Computed values

Within r2SCAN, the (101) tetragonal copper magnesium oxide Cu<sub>2</sub>MgO<sub>4</sub> surface (space group I4<sub>1</sub>/a, no. 88) (remark: may be polar) is found to have an E<sub>surf</sub> of 1.56 J/m².

When Rb2CrO4 (Pnma) is measured, the formation enthalpy is -338 kcal/mol (298 K). Within r2SCAN, orthorhombic rubidium chromium oxide Rb<sub>2</sub>CrO<sub>4</sub> (space group Pnma, no. 62) is found to have a ΔH<sub>f</sub> of -2.15 eV atom⁻¹.

orthorhombic molybdenum oxide MoO<sub>2</sub> (space group Pnma, no. 62) was studied in r2SCAN+U, where its maximum local magnetic moment equals 1.24 μB, its saturation magnetization equals 0.65 T, its absolute value of the spin polarization at E<sub>F</sub> equals 100 % and its energetic preference for ferromagnetism over the lowest-lying alternative ordering equals 22 meV per magnetic atom.

tetragonal MgZnGeS<sub>4</sub> (space group I-4, no. 82) was studied in HSE06, where its theoretical direct band gap equals 3.53 eV and its theoretical SOC-corrected band gap equals 3.50 eV.

Experiment gives EuTe (Fm-3m) a formation enthalpy of -389.9 kJ/mol. rock-salt EuTe was studied in r2SCAN+rVV10, where its ΔH<sub>f</sub> equals -1.97 eV atom⁻¹.

Within r2SCAN+rVV10, interstitial Mn in Cd2ZnSe2S (space group Cmc21) (remark: may include the filling of a band, with the framework broken) is found to have a binding energy of a single interstitial Mn atom of -2.16 eV.

cubic rubidium aluminum oxide RbAlO<sub>2</sub> (space group Fd-3m, no. 227) was studied in r2SCAN+rVV10, where its ΔH<sub>f</sub> equals -2.81 eV atom⁻¹.

Within r2SCAN, ScZr2In (space group P4/mmm) is found to have a ΔH<sub>f</sub> of -0.29 eV atom⁻¹.

the (111) tetragonal Cu<sub>3</sub>SbTe<sub>4</sub> surface (space group I-42m, no. 121) was studied in r2SCAN+rVV10, where its E<sub>surf</sub> equals 0.44 J/m².

A silicon interstitial (Si<sub>i</sub>) in beta-MgMoO<sub>4</sub> (space group C2/m, no. 12) was studied in r2SCAN, against HSE06's band edges, where its acceptor level above the VBM equals 4.58 eV and its energy separation between the deepest defect level and the nearest band edge equals 2.24 eV.

Within r2SCAN+rVV10, the (100) monoclinic cesium tantalum nickel sulfide Cs<sub>2</sub>TaNiS<sub>4</sub> surface (space group C2/c, no. 15) is found to have an E<sub>surf</sub> of 0.24 J/m².

trigonal Mn-Co-Al compound Mn<sub>2</sub>Co<sub>3</sub>Al (space group P-3m1, no. 164) was studied in r2SCAN, where its ρ equals 7.63 g/cm^3, its E<sub>hull</sub> (compound itself excluded from the hull) equals 38 meV atom⁻¹, its crystal binding energy relative to isolated atoms equals 4.31 eV atom⁻¹ and its density of states at the Fermi level equals 0.82 per eV per atom.

the (110) tetragonal cobalt aluminum germanide Co<sub>5</sub>Al<sub>4</sub>Ge surface (space group P4/mmm, no. 123) was studied in learned potential, on a structure that it relaxed and DFT didn't, where its hydrogen adsorption energy predicted by a machine-learning interatomic potential on a structure optimised by the potential rather than by DFT equals -0.65 eV.

tetragonal Cu-Zn-In compound Cu<sub>14</sub>ZnIn (space group P4/mmm, no. 123) was studied in r2SCAN, where its ΔH<sub>f</sub> equals 0.00 eV atom⁻¹.

Within RPBE, the (010) surface of Sn3S (space group Pmm2) (remark: relaxed again to a volume 9% larger than its try's) is found to have an O adsorption energy (RPBE) of 0.70 eV, a ΔE_CO* (RPBE) of -0.02 eV and a RPBE-calculated ΔE<sub>ads</sub>(O) − ΔE<sub>ads</sub>(CO) of 0.72 eV.

Cs2SnS3 (space group C2/m) was studied in r2SCAN+rVV10, where its compression modulus equals 17 GPa.